Computed values

PdV2S6 (C2/m); r2SCAN+rVV10; B0: 49 GPa
Al5Ni4Mn7 (P-43m); r2SCAN; B0: 120 GPa
Sn2As5 (P-1); r2SCAN; B0: 37 GPa
TaBe2BO6 (Ibam); r2SCAN; B0: 184 GPa